PBEsol predicts that HgGeN₂ (P3m1) has a density of states within about 0.4 eV of the Fermi level of 0.167 states/eV per atom.
LDA gives MgCuO2 (I41/amd) a density of states within about 0.4 eV of the Fermi level of 0.376 states/eV per atom.